{"compound": "AuTl2", "space_group": "#140", "method": "DFT-PBEsol", "heat of formation [eV atom⁻¹]": -0.02}
{"compound": "CHf4N3", "space_group": "#12", "method": "PET-OMat-S (machine-learned potential)", "heat of formation [eV atom⁻¹]": -1.65}
{"compound": "Pb3SSe4Sn2", "space_group": "#160", "method": "DFT (LDA)", "remark": "doubtful: it includes the strain energy of another functional's geometry", "heat of formation [eV atom⁻¹]": -0.45}
{"compound": "CdZnSnGeO6", "space_group": "R3", "method": "DFT-PBEsol", "remark": "doubtful: it relaxed to a cell whose proportions differ from the given one's by over 8%", "heat of formation [eV atom⁻¹]": -1.46}